h-BN, C dopant on a N site neighboring an O dopant on a N site, 0 charge state, lattice parameters fixed at experimental values
functional: r2SCAN meta-GGA
Bader effective charge of an individual B atom at a distance of 0.8 Å from the defect center: 2.09 e
Bader charge of one B atom 1.9 Å from the defect center (lower value of the 2 types at that distance): 2.12 e
partial charge q from Bader analysis of one B atom 1.9 Å away from the defect center, the higher in signed value of 2 types there: 2.24 e
q$_{Bader}$(N) averaged over 2 atoms 2.2 Å from the defect center: -2.23 e
Bader effective charge of an individual B atom at a distance of 2.6 Å from the defect center: 2.25 e
Bader effective charge of an individual B atom at a distance of 2.7 Å from the defect center: 2.11 e